1. rutile RuO2 (110)/zircon-type ZrSiO4 (100) junction: r2SCAN+rVV10 (remark: this method failed a lab check: work of separation) work of separation 0.856 J/m²
2. fcc Pt (111)/tetragonal Pd4S (110) junction: r2SCAN+rVV10 work of separation 3.52 J/m², shortest distance across 2.64 Å, contact potential 1.05 eV
3. Ta2C (01−11) covered by Hf (0001): r2SCAN+rVV10 work of separation 4.24 J/m², work of adhesion (at most twice the metal's surface energy) 4.24 J/m², contact angle 17.1 degrees, spacing 2.28 Å
4. trigonal SiO2 (01-11)/rhombohedral Al2O3 (01-12) heterojunction, lattice match 2: r2SCAN+rVV10 with HSE06 band edges valence offset (film less substrate) -0.138 eV, conduction offset (film less substrate) -0.470 eV
5. hcp Er (10-10)/rhombohedral CdCl2 (0001) contact, lattice match 2: r2SCAN+rVV10 with HSE06 band edges (remark: this method failed a lab check: a barrier's change between two metals on one substrate; 4f levels left out) electron barrier 0.658 eV, hole barrier 4.20 eV
6. cubic NaF (100)/hexagonal ScAl3C3 (10-10) junction: r2SCAN+rVV10 work of separation 0.891 J/m², shortest distance across 1.81 Å, interface dipole -1.54 eV
7. tetragonal MgF2 (110)/orthorhombic BaZnOS (110) heterojunction: r2SCAN+rVV10 with HSE06 band edges valence offset (film less substrate) -4.90 eV, conduction offset (film less substrate) 1.35 eV
8. cubic Na2S (110)/cubic KCl (100) junction, lattice match 2: r2SCAN+rVV10 work of separation 0.254 J/m², shortest distance across 2.76 Å, interface dipole 0.442 eV
9. orthorhombic Zn2SnO4 (001) [spinel (100)]/monoclinic Ga2O3 (100) heterojunction: r2SCAN+rVV10 with HSE06 band edges valence offset (film less substrate) 1.05 eV, conduction offset (film less substrate) -0.298 eV
10. Pm-3m TiIr3(100) on Fm-3m LaP(100): r2SCAN+rVV10 with HSE06 band edges (remark: this method failed a lab check: a barrier's change between two metals on one substrate) electron barrier -0.377 eV, hole barrier 0.451 eV
11. VGe2/Si (110) interface: r2SCAN interface energy 0.806 J/m²
12. hexagonal BeO (10-10)/rhombohedral NaRhO2 (10-14) heterojunction, lattice match 3: r2SCAN+rVV10 with HSE06 band edges valence offset (film less substrate) -2.79 eV, conduction offset (film less substrate) 3.55 eV